First-principles data

Task: estimate the r2SCAN ΔSCF on r2SCAN+rVV10 geometries result for a Ti atom (bonded to 4 I, and to Si of the surface) of intact adsorbed TiI4 on clean Si(100)-p(2×2) with buckled dimers (coverage 0.85 per nm²) (remark: its lab check passed, but had no case like this; its calibration, in a metal, may not carry over; at best metastable, as a reacted form is lower; less sure, as electrons probably drifted into a level that the hole pulls down; about the mean of a spin-split line; less sure for a transition metal in a compound).
Answer: Ti 2p3/2 core ionization energy (relative to the vacuum level of the surface with no adsorbate, calibrated using one experimental peak) 460.22 eV

Q: What does HSE06 give for the Sc_Ga-Li_Ga associate in GaN (charge -1, spin 1/2, about C1 symmetry, nucleus: Ga with 4 N at 1.93 to 1.95 Å, 1.94 Å from the atom with the most spin, the lower in isotropic coupling's size of 2 such) (remark: the isotropic part lacks core polarization)?
A: The ⁶⁹Ga A-tensor eigenvalue of least magnitude is -98.7 MHz, the ⁶⁹Ga A-tensor eigenvalue of intermediate magnitude is -99.4 MHz and the ⁶⁹Ga principal hyperfine coupling constant (largest in magnitude) is -101 MHz.

Q: What does RPBE give for Ru-for-Al substitution at the (211) twin boundary in θ-CuAl2 (1.36 solute atoms per nm²) (remark: not checked against measurements; may include another fault beside the boundary)?
A: The ΔE_seg, most stable site, referenced to the like site in bulk CuAl2 (negative for binding) is -1.05 eV.

Task: estimate the LAK on r2SCAN geometries result for an In atom (bonded to 5 O; 3.91 Å from the defect) at interstitial H (charge -1; as H on metal; nearest metals Zn at 1.7 Å, In at 1.9 Å, Zn at 2.8 Å, Zn at 3.0 Å and Zn at 3.4 Å) in amorphous indium-zinc oxide (2:1 In:Zn) (remark: such values missed their lab check, which had only other elements; a learned potential made the glass; usually not the lowest form at this charge; includes a lasting rearrangement of the glass).
Answer: ¹¹⁵In nuclear quadrupole coupling constant (C_Q) 244 MHz

Q: What does HSE06 give for Ca on Al's site next to Zn on Al's site in α-Al2O3 in R-3c (in its lowest form at each charge) (remark: the supercell may bias an open shell's anisotropy; not checked against measurements)?
A: The sensitivity of the defect formation energy to biaxial tensile strain in the (001) plane, charge state -1, electron chemical potential at the VBM is -583 meV/%, the strain derivative of the defect formation energy for uniaxial stress along [100] (tensile strain positive), charge state -1, EF at the VBM, minimum over defect orientations is -256 meV/% and the maximum strain derivative of the defect formation energy over orientations, uniaxial tension along [100], charge state -1, Fermi level at the VBM is -170 meV/%.

Task: estimate the rev-vdW-DF2 result for the conversion of surface-bound HCHO to surface-bound CH2 and one O adatom on Mo(110) with acac preadsorbed at an areal density of 2.3 nm⁻² (1.75 nm² cell, acac: acetylacetonate) (remark: not checked against measurements; the layer rearranges into a lower form than its reference; the layer has a lower arrangement that the search missed).
Answer: ΔE of reaction with adsorbates at infinite separation -1.66 eV

Task: estimate the HSE06 on r2SCAN geometries result for an O atom (bonded to 3 In and 1 Ga; 3.08 Å from the defect) at an O vacancy holding two H (charge +2; as one H on metal and a hydroxyl; the missing O was bonded to 1 In and 2 Zn; nearest metals Zn at 1.9 Å, Zn at 2.0 Å, In at 2.1 Å, In at 3.3 Å and Ga at 3.4 Å) in amorphous phase of In-Ga-Zn-O with 3:1:2 cation stoichiometry (remark: such values missed their lab check; a learned potential made the glass).
Answer: oxygen-17 quadrupolar coupling C_Q 3.57 MHz

Task: estimate the r²SCAN result for O bound to the Ti vacancy in RuTi in Pm-3m (O next to 1 Ru and 4 Ti, one Ru atom moved from its own site to a site of Ti, including the vacancy's formation, O taken from H2O with release of H2, removed Ti referred to the pure element) (remark: not checked against measurements).
Answer: solution energy without ZPE correction 3.55 eV and ZPE-corrected solution energy 3.33 eV

Q: What does PBEsol at r2SCAN's lattice give for the O_P-Be_In associate in InP (charge 0, C3v symmetry)?
A: The average Be–P bond length (3 bonds of the defect Be, 64-site supercell, single k-point) is 2.164 Å and the average O–In bond length (3 bonds of the defect O, 64-site supercell, single k-point) is 2.192 Å.

Q: What does optB86b-vdW on r2SCAN geometries give for vacancy-assisted Na migration in NbC in Fm-3m (on Nb's site, paired with a vacancy of Nb) (remark: not checked against measurements; an upper bound; activation energies built on it missed their lab check)?
A: The Em (3D) is 4.49 eV and the highest transition-state energy among the impurity hops, referenced to the ground-state impurity–vacancy complex is 2.77 eV.

Q: What does r²SCAN give for the H_i-H_i associate in A-La2O3 (charge 0, C2h symmetry, atom: the other of the defect's two H, with 1 H and 3 La as neighbours)?
A: The single-atom spring constant k_max along the stiffest direction with all other atoms clamped is 33.7 eV/Å², the intermediate principal value of the onsite force-constant tensor Φii (all other atoms clamped) is 1.68 eV/Å², the on-site force constant along the softest direction (all other atoms fixed) is 1.52 eV/Å² and the ΔZPE (H − D, harmonic approximation) is 64 meV.

Task: estimate the r²SCAN result for a Ga atom (with a share of the trapped electrons; neighbours O at 1.88, 1.89 and 1.90 Å; nearest metal Ga at 2.51 Å; 2.52 Å from the defect) at interstitial H (charge -1; as a hydroxyl; nearest metals Zn at 2.5 Å, Ga at 2.5 Å, Ga at 2.5 Å, Ga at 2.6 Å and Ga at 2.8 Å) in amorphous gallium-zinc oxide (5:1 Ga:Zn) (remark: a learned potential made the glass; metals trap two of the electrons; includes a lasting rearrangement of the glass).
Answer: ns(defect) − ns(no defect) within the same atom's sphere 0.08

Q: What does RPBE give for an isolated Hf adatom on Pd(100) (remark: the same calculation in r2SCAN+rVV10 missed its lab check on metal adatoms; the program warned about an electronic state; the slab's magnetism may be an artefact)?
A: The ΔE_ads from the free atom (negative = exothermic) is -7.567 eV.

Task: estimate the LAK on r2SCAN geometries result for a Zn atom (neighbours O at 1.93, 1.99 and 2.06 Å; nearest metal Ga at 2.86 Å; 2.28 Å from the defect) with the most spin in its sphere at an O vacancy holding one H (charge 0; as H on metal; the missing O was bonded to 2 Ga and 1 Zn; nearest metals Ga at 1.7 Å, Ga at 1.9 Å, Zn at 2.3 Å, Zn at 3.0 Å and Zn at 3.3 Å) in amorphous gallium-zinc oxide (1:1 Ga:Zn) (remark: a learned potential made the glass; it may ionize in a larger cell; this form is never the stable one in HSE06).
Answer: s contribution to the local spin moment in the PAW sphere 0.079 electrons, p-orbital spin population in the atom's PAW sphere 0.056 electrons and d-projected spin population within the atomic PAW sphere 0.003 electrons

Q: What does rev-vdW-DF2 give for the surface reaction AlH3(ads) + NiCl2(ads) → AlH3Cl(ads) + NiCl(ads) on Al-terminated Ni2Al3(10-11) (remark: this method puts whole depositions too far uphill)?
A: The ΔE of reaction with adsorbates at infinite separation is -0.03 eV.

Q: What does transition-state theory on ωB97M-V//r2SCAN+rVV10 give for the reaction Zn(C2H5)2(g) → ZnC2H5* + C2H5* (dissociative adsorption; ZnC2H5 goes to the As atom and C2H5 to the Ga atom) at two top atoms that face each other across a trough (bare Ga and bare As) on clean GaAs(110) (1.35 nm² cell) (remark: r2SCAN+rVV10 missed its lab check on barriers)?
A: The log₁₀ of the first-order rate constant for reaction from the adsorbed state, in s⁻¹, at 400 °C is 12.1, the log₁₀ of the first-order rate constant for reaction from the adsorbed state, in s⁻¹, at 550 °C is 12.2 and the log₁₀ of the first-order rate constant for reaction from the adsorbed state, in s⁻¹, at 700 °C is 12.4.

Task: estimate the r²SCAN result for C substituting for Si at an a-type threading edge dislocation (TED) in SiC in P6_3mc (4H polytype, Burgers vector 1/3⟨11-20⟩, line along [0001], glide plane (1-100), lowest core structure found, one defect per 10.1 Å of line).
Answer: nearest-neighbor distance of C in bulk, q = 0 1.67 Å, q_Löwdin(C), bulk, defect charge 0 0.11 e and defect-induced volume change upon relaxation in the bulk, charge 0 -9.8 Å^3

Q: What does ωB97X-D3(BJ) give for the gas-phase oxidative addition of PH3 to RhCl3 to form RhH(PH2)Cl3 (remark: a ground state's spin is unsure; a species has a lower, rearranged form; the bond is only partly broken in the product)?
A: The ΔSr(T = 298 K, P = 1 bar) is -145.4 J/(mol K) and the ZPE contribution to the enthalpy of reaction is 5.5 kJ mol⁻¹.

Task: estimate the HSE06 result for the Ge_Zr-F_O associate in m-ZrO2 (charge 0, spin 1/2, on the O site with 3 Zr at a mean 2.09 Å, about C1 symmetry, nucleus: O with 1 Ge at 1.83 Å and 2 Zr at 2.07 to 2.17 Å, 1.83 Å from the atom with the most spin) (remark: this charge is never the stable one).
Answer: ¹⁷O HFC principal value Aii (lowest in magnitude) -32.4 MHz, ¹⁷O principal hyperfine coupling constant (middle by magnitude) -32.6 MHz, ¹⁷O A-tensor eigenvalue of largest magnitude -67.5 MHz and core correction A1c to the ¹⁷O Fermi-contact hyperfine coupling 8.88 MHz

Q: What does HSE06 give for Ti on Hf's site next to Y on Hf's site in HfZrO4 in Pc (polar orthorhombic phase, Hf and Zr in alternate (001) planes, charge 0, spin 1/2, about C1 symmetry, nucleus: O with 1 Ti at 1.87 Å, 1 Zr at 2.25 Å and 1 Y at 2.55 Å, 2.26 Å from the atom with the most spin) (remark: a lower, rearranged state exists)?
A: The ¹⁷O hyperfine coupling (Axx + Ayy + Azz)/3 is -46.2 MHz, the A_dip(¹⁷O) (A∥ = A_iso + 2A_dip) is -58.3 MHz, the ¹⁷O quadrupolar coupling constant CQ is -5.43 MHz, the quadrupole asymmetry parameter is 0.62, the Voronoi atomic spin population ρ is 0.367 electrons and the atomic s spin population ρs (PAW sphere) is 0.008 electrons.

Q: What does HSE06 on r2SCAN geometries give for an O atom (bonded to 1 In and 2 Zn at 1.93 to 1.98 Å) in amorphous In-Zn oxide (In:Zn = 1:5) (defect-free, quenched sample 5) (remark: such values missed their lab check; a learned potential made the glass)?
A: The oxygen-17 quadrupolar coupling C_Q is -4.06 MHz.

Task: estimate the optB88-vdW//rev-vdW-DF2 result for the dissociation of adsorbed Me-amd into CH3NC(CH3)NCH2* and H* on Co/Si-terminated CoSi2(110) (Me-amd: N,N'-dimethylacetamidinate) (remark: not checked against measurements).
Answer: ΔE of reaction with adsorbates at infinite separation -0.14 eV

Q: What does r2SCAN ΔSCF give for an In atom (with a share of the trapped electrons; neighbours O at 2.13, 2.18 and 2.29 Å; nearest metal Zn at 2.63 Å; 2.85 Å from the defect) at interstitial H (charge -1; as a hydroxyl; nearest metals Ga at 2.3 Å, Zn at 2.4 Å, In at 2.7 Å, Zn at 2.8 Å and In at 2.9 Å) in amorphous In-Ga-Zn oxide (In:Ga:Zn = 5:1:3) (remark: not checked against measurements; a learned potential made the glass; it may ionize in a larger cell; metals trap two of the electrons, and in HSE06 such forms are almost never as stable as charge +1; includes a lasting rearrangement of the glass; without the cell's charged background, about 0.2 eV higher per unit of positive charge)?
A: The In 3d binding energy relative to the average for indium in the defect-free film is -0.72 eV.

Task: estimate the LAK on r2SCAN geometries result for a Zn atom (neighbours O at 1.93, 2.04 and 2.04 Å; H at 1.69 Å; nearest metal Zn at 2.70 Å; 1.69 Å from the defect) at an O vacancy holding one H (charge 0; as H on metal; the missing O was bonded to 1 Ga and 3 Zn; nearest metals Zn at 1.7 Å, Zn at 1.9 Å, Ga at 2.1 Å, Zn at 2.2 Å and In at 3.4 Å) in InGaZnO4 in the amorphous state (remark: not checked against measurements; a learned potential made the glass; it may ionize in a larger cell; the isotropic part lacks core polarization; this form is never the stable one in HSE06).
Answer: ⁶⁷Zn Fermi contact coupling constant -22.3 MHz, ⁶⁷Zn hyperfine principal value (smallest in magnitude) -12.7 MHz, ⁶⁷Zn hyperfine tensor eigenvalue of second-largest magnitude -23.0 MHz and largest-magnitude principal component of the zinc-67 hyperfine interaction -31.3 MHz

Q: What does PBEsol on HSE06 geometries give for the C_N-C_N associate in AlN (charge +3, spin 1/2, about Cs symmetry, nucleus: Al with 3 N at 1.85 Å and 1 C at 2.24 Å, 3.15 Å from the atom with the most spin, mean of 2 alike) (remark: the isotropic part lacks core polarization)?
A: The isotropic ²⁷Al HFCC is 10.2 MHz and the ²⁷Al anisotropic hyperfine constant b (A∥ = a + 2b) is 2.81 MHz.

Task: estimate the r²SCAN result for CuBe in Pm-3m (in tension along [110], other stresses relaxed).
Answer: ΔV/V0 at 1% tensile strain 0.5 %, ΔV/V0 at 2.5% tensile strain 1.2 % and ΔV/V0 at 5% tensile strain 2.7 %

Task: estimate the r2SCAN+rVV10 on rev-vdW-DF2 geometries result for one Re atom on free-standing monolayer 1H-NbS2 with two S vacancies, one in each face and as close as they can be (remark: this method missed its lab check; noisy, as this method makes the sheet falsely magnetic).
Answer: binding energy at the most stable site, relative to the free atom (positive = bound) 6.55 eV, energy of the transition state for crossing the sheet, with the free atom as zero -4.23 eV, energy at the most stable site relative to an adatom on the pristine sheet -0.57 eV and ΔETS for passing through the sheet (ref. adatom on pristine sheet) 1.74 eV

Q: What does r2SCAN with half a core hole give for an O atom (neighbours Ga at 1.87 Å (which has 4 O), Zn at 1.99 Å (4 O), Zn at 2.12 Å (4 O), Zn at 2.16 Å (4 O)) in amorphous Ga-Zn oxide (Ga:Zn = 1:2) (defect-free, quenched sample 1, 1 eV broadening, energy scale calibrated to ZnO's measured peak) (remark: such values missed their lab check; a learned potential made the glass)?
A: The O K-edge XANES onset energy at σ = 0.25 Mb is 532.58 eV, the center of gravity of the O K-edge absorption from 528 to 548 eV is 538.49 eV, the X-ray absorption peak energy Ep (O K edge, 1st of 2 peaks) is 534.9 eV and the O K-edge absorption peak energy (2nd of 2 peaks) is 543.6 eV.

Q: What does HSE06 give for Zr on Ga's site next to a vacancy of Ga in β-Ga2O3 in C2/m (on the Ga site with 4 O neighbours at a mean 1.84 Å and the Ga site with 6 O neighbours at a mean 2.00 Å, net spin 1 μB at charge -1 and 0 μB at charge -2, in a metastable form at charge -1 and -2) (remark: one charge is never the lowest (negative U); such values missed their lab check)?
A: The full width at half maximum of the emission band at 0 K for electron capture at charge -1 is 0.58 eV.

Task: estimate the r²SCAN result for the Rh_Ti defect in rutile TiO2 (net spin 3 μB at charge +2 and 2 μB at charge +1) (remark: depends on the cell's size; the host also self-traps holes; such energies were too low in their lab check).
Answer: vertical photoionisation energy for hole release from charge state +2 0.70 eV

Q: What does BEEF-vdW on rev-vdW-DF2 geometries give for an ordered monolayer of the carboxylic acid C8H8O2 (R-COOH → RCOO* + ½ H2, R = benzyl) on bare W(110) (remark: not checked against measurements; a small difference, which magnifies errors; at one density or more, a carboxylate has bent over, and binds through its carbon too)?
A: The reaction energy ΔEr per molecule inserted into the monolayer (from 4.04 to 4.72 molecules/nm², negative if downhill) is -1.8 eV.

Task: estimate the LAK ΔSCF on r2SCAN geometries result for a Ga atom (neighbours O at 1.79, 1.85 and 2.00 Å; H at 1.52 Å; nearest metal Ga at 3.18 Å; 1.52 Å from the defect) at an O vacancy holding one H (charge -1; as H on metal; the missing O was bonded to 1 In and 2 Ga; nearest metals Ga at 1.8 Å, In at 2.1 Å, Ga at 2.1 Å, Ga at 3.4 Å and Ga at 3.6 Å) in amorphous indium-gallium oxide (1:5 In:Ga) (remark: not checked against measurements; a learned potential made the glass; metals trap two of the electrons, and in HSE06 such forms are almost never as stable as charge +1; without the cell's charged background, about 0.2 eV higher per unit of positive charge).
Answer: Ga 2p binding energy relative to the average for gallium in the defect-free film -1.00 eV